DFT results

formula; symmetry; system; method; result
In6P5Sb; P1; neutral V_In (site 6 of 6), 36-atom cell; GGA-PBEsol; "average outward displacement of the defect's nearest neighbors -0.293 angstrom; greatest distance moved by any host atom 0.344 angstrom"
K2Na2AsCl; Pmn21; -; WC; formation enthalpy -0.9 eV per atom